Simulation summary

With HSE06, we obtain for an ordered LiTa0.125Nb0.875O3(11-20) slab in R3 (terminated by a half layer of O over a half layer of O and 2 O, from the bulk band edges) a conduction band minimum below the vacuum level of 4.19 eV. Calculations on the (110) surface of RbAu in Pm-3m (ending in RbAu over RbAu, from the bulk band edges) with HSE06 yield a conduction band minimum below the vacuum level of 2.73 eV. With r²SCAN, we obtain for the (001) surface of BaAgP3O9 in P212121 (ending in O over O and BaO, from the bulk band edges) a conduction band minimum below the vacuum level of 1.88 eV. With HSE06, we obtain for a tetragonal lanthanum oxide fluoride(100) slab (terminated by LaOF over LaOF, from the bulk band edges) a conduction band minimum below the vacuum level of -0.69 eV. Calculations on the (0001) surface of La11Mn3C18 in R-3 (ending in La over La9Mn3C18, from the bulk band edges) with r²SCAN yield a conduction band minimum below the vacuum level of 2.28 eV. Calculations on a C9H10AgNO2(011) slab in P2_1 (terminated by H over H, a half layer of H and C2H, from the bulk band edges) with HSE06 yield a conduction band minimum below the vacuum level of 1.34 eV. Calculations on the (0001) surface of NaLi3BaB6O12 in R-3 (ending in Ba over 3 O, from the bulk band edges) with r²SCAN yield a conduction band minimum below the vacuum level of -1.00 eV. Calculations on a germanium(IV) selenide(110) slab in Ibam (terminated by Se over Se and 2 Ge, from the bulk band edges) with HSE06 yield a conduction band minimum below the vacuum level of 4.52 eV. Calculations on the (001) surface of CuZn2AlS4 in I-42m (ending in half a plane of Zn over 2 S, from the bulk band edges) with r²SCAN yield a conduction band minimum below the vacuum level of 2.95 eV. In experiments on Y2O3 (Ia-3), the electron affinity is 1.84 eV. Calculations on a monoclinic yttrium sesquioxide(100) slab in C2/m (terminated by O over Y, from the bulk band edges) with r²SCAN yield a conduction band minimum below the vacuum level of 0.98 eV. With r2SCAN+U, we obtain for a Sr3MnSn2O9(10-10) slab in P-3m1 (terminated by a half layer of O over SrMnO, from the bulk band edges) a conduction band minimum below the vacuum level of 4.71 eV. Calculations on the (010) surface of Ni2V2O7 in P21/c (ending in O (out of Ni2O5) over V, O, Ni2O4 (out of Ni2O5) and O, from the bulk band edges) with r2SCAN+U yield a conduction band minimum below the vacuum level of 5.39 eV. With r²SCAN, we obtain for the (110) surface of InGeSbO6 in P42nm (ending in 2 O over O, from the bulk band edges) a conduction band minimum below the vacuum level of 6.51 eV. With r²SCAN, we obtain for a SrMg5P4(0001) slab in P-3m1 (terminated by a half layer of Mg over P, from the bulk band edges) a conduction band minimum below the vacuum level of 2.33 eV. Calculations on an Ag3Ga2AlSe6(105) slab in I-4 (terminated by Ag over Se, Ag, AlSe, Se, GaSe, Ag, Se, Ag and AlSe, from the bulk band edges) with HSE06 yield a conduction band minimum below the vacuum level of 4.36 eV. Calculations on the (103) surface of InSbSe3 in Pnma (ending in half a plane of Se over Se, In, Sb, Se, Sb, InSe, half a plane of Se and Se, from the bulk band edges) with r2SCAN+rVV10 yield a conduction band minimum below the vacuum level of 4.67 eV. With r²SCAN, we obtain for a (210)-oriented surface of baryte (barium sulphate) (terminated by O over O and BaSO2, from the bulk band edges) a conduction band minimum below the vacuum level of 0.70 eV. Experimentally, ZnSe (F-43m) has an electron affinity of 4.09 eV (approximate value). With r²SCAN, we obtain for a 6H-zinc monoselenide(10-10) slab (terminated by ZnSe over ZnSe, from the bulk band edges) a conduction band minimum below the vacuum level of 4.30 eV. With r²SCAN, we obtain for the (010) surface of TeSeO4 in Cc (ending in O over TeO2, from the bulk band edges) a conduction band minimum below the vacuum level of 3.98 eV. Calculations on a Be2(BO3)F(0001) slab in R-3c (terminated by a half layer of F over Be, from the bulk band edges) with HSE06 yield a conduction band minimum below the vacuum level of 3.02 eV. Calculations on a (116)-oriented surface of Ca2YW2O8(AsO4) in I4_1/a (terminated by O over O, O and O, from the bulk band edges) with HSE06 yield a conduction band minimum below the vacuum level of 3.31 eV. Measurements on SnO2 (P42/mnm) find an electron affinity of 4.8 eV. With r²SCAN, we obtain for a tin(IV) oxide(110) slab in Pbcn (terminated by O over Sn, O and O, from the bulk band edges) a conduction band minimum below the vacuum level of 5.86 eV. Calculations on the (001) surface of CH5B9Br5Cs in P4/nmm (ending in half a plane of Cs over Br, from the bulk band edges) with r2SCAN+rVV10 yield a conduction band minimum below the vacuum level of 1.46 eV. With r²SCAN, we obtain for a ScAsS(102) slab in Pnma (terminated by As over S, from the bulk band edges) a conduction band minimum below the vacuum level of 5.53 eV. Calculations on the (21-30) surface of SrBPO5 in P3121 (ending in O (out of SrPO) over O, SrP (out of Sr2BP2O2), O (out of 3 O), O (out of BO2), O (out of SrPO), O, SrBP (out of Sr2BP2O2), BO2 (out of BO3), O, 3 O, O, BO (out of BO2) and SrPO, from the bulk band edges) with r²SCAN yield a conduction band minimum below the vacuum level of 0.99 eV. Calculations on an ordered ZnSe0.8S0.2(11-20) slab in R3m (terminated by Zn5Se4S over Zn5Se4S, from the bulk band edges) with HSE06 yield a conduction band minimum below the vacuum level of 3.83 eV. Calculations on the (10-2) surface of K2Ni(SO4)2·6H2O in P21/c (ending in half a plane of H over half a plane of H and H, from the bulk band edges) with r2SCAN+U yield a conduction band minimum below the vacuum level of 1.39 eV. With r²SCAN, we obtain for a TeOF2(001) slab in P2_1 (terminated by F over Te, from the bulk band edges) a conduction band minimum below the vacuum level of 3.18 eV. Calculations on a Cu2MgSnTe4(110) slab in I-4 (terminated by Te over CuSn, from the bulk band edges) with HSE06 yield a conduction band minimum below the vacuum level of 4.49 eV. With HSE06, we obtain for a BaNi2S4(100) slab in P2_1/m (terminated by Ba over 2 S, from the bulk band edges) a conduction band minimum below the vacuum level of 2.65 eV. Calculations on the (100) surface of CaLu2O4 in Pnma (ending in Ca over O, from the bulk band edges) with HSE06 yield a conduction band minimum below the vacuum level of -0.08 eV. Calculations on the (001) surface of Ca4Nb2O9 in P21/c (ending in half a plane of O over CaO, from the bulk band edges) with HSE06 yield a conduction band minimum below the vacuum level of 2.70 eV.